Calculated properties

## gas-phase dissociative ionization e⁻ + SnCl3(OEt) → SnCl3⁺ + OEt + 2 e⁻
CCSD(T)//ωB97X-D3(BJ) results
remark: not checked against measurements; a structure keeps a stray imaginary mode
reaction threshold energy from thermochemistry at 0 K: 11.89 eV

## gas-phase dissociative electron attachment e⁻ + Si(CH2SiMe3)Cl3 → Si(CH2SiMe3)Cl2⁻ + Cl
CCSD(T)//ωB97X-D3(BJ) results
remark: not checked against measurements
reaction threshold energy from thermochemistry at 0 K: 2.51 eV